step HCl* + O* → OH* + Cl* on the (111) facet of Rh / optB88-vdW//rev-vdW-DF2 (remark: the same calculation in rev-vdW-DF2 missed its lab check; no saddle, as the path falls straight to the products; the top lies below the separated reactants or products) / forward barrier on the proposed reaction coordinate, measured from the reactants adsorbed apart from each other: -0.04 eV
Si dangling bond (backed by three N) near the interface of SiO2 on Si3N4 (model 2), distance from interface 1 into the amorphous Si₃N₄: 2.3 Å / HSE06 hybrid DFT (remark: one site in one model; this method missed its lab check) / vertical transition level relative to the a-Si₃N₄ valence band maximum, q = 0 → -1: 4.07 eV / relaxation energy after the vertical transition from charge 0 to -1: 1.38 eV / vertical transition level relative to the a-Si₃N₄ valence band maximum, q = -1 → 0: 1.29 eV / relaxation energy after the vertical transition from charge -1 to 0: 1.40 eV / ΔQ (0/-1): 2.5 amu^½ Å
GeAsSe [Pnna], selenium-site bromine / r2SCAN+rVV10 with HSE06 band edges (remark: such peaks were too low in GaN; this method missed its lab check on levels) / luminescence band maximum for radiative capture of a hole by the defect with charge -1: 1.25 eV
a-HfO₂ slab with 6.7 surface OH per nm², MoOCl4 adsorbed, A = 1.19 nm² per cell / optB88-vdW//r2SCAN+rVV10 (remark: not checked against measurements; includes a rearrangement of the surface; one patch of a glass that a learned potential made) / molecular E_ads, negative for exothermic adsorption: -1.97 eV
gas-phase dissociation InCl2(OSiMe3) → InCl2 + OSiMe3 / B2GP-PLYP-D3(BJ)//ωB97X-D3(BJ) (remark: not checked against measurements) / bond dissociation energy D_0: 3.79 eV
uncovered (0001) face of ruthenium, S atom (bonded to 3 Ru of the surface) of reacted H2S (split into S (on Ru) and 2 × H (on Ru)), adsorbate coverage of 0.99 per nm² / RPBE ΔSCF on r2SCAN+rVV10 geometries (remark: not checked against measurements; other products may be lower) / S 2p3/2 CLS relative to S coordinated to 2 H in an isolated H₂S molecule, with the pre-adsorption surface work function added: -3.80 eV
hydroxylated m-ZrO₂(1̄11) surface (4.5 bridging OH/nm²), reaction O-H* + Hf(MeCp)2Me2 → O-Hf(MeCp)2Me* + CH4 (Hf(MeCp)2Me2 = dimethylbis(methylcyclopentadienyl)hafnium), A = 1.33 nm² per cell / optB88-vdW//r2SCAN+rVV10 (remark: r2SCAN+rVV10 missed its lab check on barriers; a lower path may exist) / activation energy from the adsorbed state: 0.50 eV / E_TS relative to the separated reactants: -0.70 eV
amorphous In-Zn mixed oxide with a molar In-to-Zn ratio of 1:2, Zn atom (bonded to 4 O; to 5 O without the defect; 2.25 Å from the defect) at an O vacancy (charge +2; the missing O was bonded to 2 In and 2 Zn; nearest metals In at 2.2 Å, Zn at 2.3 Å, Zn at 2.4 Å, In at 2.6 Å and Zn at 3.4 Å) / HSE06 on r2SCAN geometries (remark: such values missed their lab check; a learned potential made the glass; includes a lasting rearrangement of the glass) / electric quadrupole interaction constant C_Q(⁶⁷Zn): 35.8 MHz
gaseous Nb(OEt)2, name: diethoxoniobium / ωB97M-V//ωB97X-D3(BJ) (remark: the doublet is spin-contaminated, so the true gap may differ much) / electronic spin-state splitting E_doublet − E_quartet: 0.43 eV
Zr₃O [R3̄c], r2SCAN-relaxed structure / HSE06 hybrid DFT / ρλ along the a axis at constant λ: 59.0 ×10⁻¹⁶ Ω m² / ρ₀λ product along c (constant mean free path approximation): 21.3 ×10⁻¹⁶ Ω m² / product of bulk resistivity and electron mean free path ρ_0λ (constant λ, conductivity averaged over directions): 37.1 ×10⁻¹⁶ Ω m²
the Ta vacancy on Si/Ta-terminated CuAl2-type Ta2Si(101), ideal cut, lowest-energy termination / PBEsol + transition-state theory with r2SCAN vibrations (remark: the same calculation in r2SCAN missed its lab check on pure metals' adatoms; this ideal face wouldn't be stable in equilibrium) / decimal logarithm of the defect diffusivity in cm²/s for surface migration along [1̄1̄1] at 300 °C: -24.0 / common logarithm of the surface mass-transport product δD (cm³/s) for diffusion along [1̄1̄1] in stoichiometric material at 100 °C: -47.8 / common logarithm of the surface mass-transport product δD (cm³/s) for diffusion along [1̄1̄1] in stoichiometric material at 300 °C: -34.9 / common logarithm of the surface mass-transport product δD (cm³/s) for diffusion along [1̄1̄1] in stoichiometric material at 400 °C: -31.3
CH₃C(CH₂)OH on the Al/Co-terminated (110) surface of CoAl / r2SCAN+rVV10//rev-vdW-DF2 (remark: the same calculation in rev-vdW-DF2 missed its lab check on binding energies; the slab's lower magnetic state isn't used) / harmonic-oscillator adsorption free energy at 10 Pa, 200 °C: -0.51 eV / harmonic-oscillator adsorption free energy at 10 Pa, 300 °C: -0.21 eV / harmonic-oscillator adsorption free energy at 10 Pa, 400 °C: 0.07 eV
ZrHfO₄ [Pc], hafnium-site scandium adjacent to hydrogen at an interstitial site, polar orthorhombic phase, Hf and Zr in alternate (001) planes, charge -2, C1 symmetry, local vibrational mode: the 2nd highest of 3 / RPBE at r2SCAN's lattice / ω_harm: 1312 cm⁻¹
the reaction Al(N(CH3)2)2(EtCp)* → Al(N(CH3)2)(EtCp)* + N(CH3)2* on Al/Ni-terminated NiAl(110) / harmonic transition-state theory on r2SCAN+rVV10//rev-vdW-DF2 (remark: the same calculation in rev-vdW-DF2 missed its lab check on barriers) / log10 of the rate constant of the forward reaction in s⁻¹ at 200 °C: 6.6 / log10 of the rate constant of the forward reaction in s⁻¹ at 300 °C: 7.8 / log10 of the rate constant of the forward reaction in s⁻¹ at 400 °C: 8.6 / log10 of the backward rate constant in site⁻¹ s⁻¹ at 300 °C and unit coverages: 7.0 / log10 of the reactive sticking coefficient at 300 °C: 0.0
γ-Nb4N3 [I4/mmm] / RPBE//rev-vdW-DF2 (remark: not checked against measurements) / E_f: -0.84 eV atom⁻¹
MoSi₂ [I4/mmm], molybdenum-site gallium / r2SCAN + defect scattering theory (remark: not checked against measurements; only the initial slope, as a whole at.% may add far less; may not be converged with the cell's size) / orientationally averaged specific residual resistivity (dilute limit): 218 μΩ cm per at.% / dρ_0,a/dc (c → 0): 296 μΩ cm per at.% / specific residual resistivity along the c axis (dilute limit): 63.1 μΩ cm per at.%
gas-phase reaction AgCl → Ag + Cl / a collision-limit estimate on r2SCAN-D4//PBE0-D3(BJ) (remark: not checked against measurements) / log10 of the upper limit to the high-pressure-limit rate constant (s⁻¹) at 200 °C: -19.9 / log10 of the upper limit to the high-pressure-limit rate constant (s⁻¹) at 300 °C: -13.8 / log10 of the upper limit to the high-pressure-limit rate constant (s⁻¹) at 400 °C: -9.6
Li interstitial in a-GeO₂, charge q = +1, E_F − E_VBM = E_g/2, mean of the per-cell minimum-energy sites / r2SCAN meta-GGA (remark: not checked against measurements; a learned potential made the glass) / dissolution energy relative to bulk Li: -3.47 eV / solution energy with a gas-phase Li atom as reference: -5.04 eV
reaction TiCpCl3* + SiCl3* → TiCpCl2* + SiCl4* on Si-terminated C54-TiSi2(111) / RPBE//rev-vdW-DF2 (remark: this method puts whole depositions too far uphill) / Δ_rE for separately adsorbed species: 0.43 eV
gas-phase silyl group transfer between HfCl₄ and SiH₄ producing Hf(SiH₃)Cl₃ and HCl / ωB97X-D3(BJ) / entropy of reaction at 298 K and 1 bar: 23.4 J/(mol K) / zero-point energy difference (products minus reactants): -4.6 kJ mol⁻¹
SiH/Pt(111), in-plane cell area 1.29 nm² / RPBE//rev-vdW-DF2 / average formation energy per adsorbate at a coverage of 0.8 nm⁻², relative to gas-phase SiH₄ and H₂: -1.80 eV / average formation energy per adsorbate at a coverage of 2.3 nm⁻², relative to gas-phase SiH₄ and H₂: -1.73 eV / average formation energy per adsorbate at a coverage of 4.7 nm⁻², relative to gas-phase SiH₄ and H₂: -1.73 eV / average formation energy per adsorbate at a coverage of 5.4 nm⁻², relative to gas-phase SiH₄ and H₂: -1.65 eV
amorphous TiSi2O6, reaction Ti-O + H2O → Ti-OH + H-O of one molecule with one Ti-O bond, at one 1.81 Å bond picked as typical, with the attacked Ti bonded to 4 O, and the leaving O to 1 Si and 1 Ti at an angle of 155° to the bond / r2SCAN+rVV10 (remark: a learned potential made the glass; the attacked bond doesn't fully break) / zero-point energy correction to the transition-state energy relative to the free gas and the empty glass: -0.01 eV / ZPVE contribution to the reaction energy ΔE_r (w.r.t. the gas-phase reactant and guest-free glass): 0.09 eV
the gas-phase ion-pair formation e⁻ + Sn(NEtMe)2 → Sn(NEtMe)⁻ + NEtMe⁺ (rearranged) + e⁻ / r2SCAN-D4//ωB97X-D3(BJ) (remark: not checked against measurements) / thermodynamic threshold energy at 0 K: 6.94 eV
TiN [Fm3̄m], Li solute, rich limits from the elemental reference phases or the onset of spontaneous vacancy formation, neglecting secondary compound phases / RPBE on r2SCAN geometries (remark: not checked against measurements) / equilibrium interstitial diffusion activation energy Q in the Ti-rich limit, measured from its lowest-energy site: 5.39 eV / equilibrium interstitial diffusion activation energy Q in the N-rich limit, measured from its lowest-energy site: 7.16 eV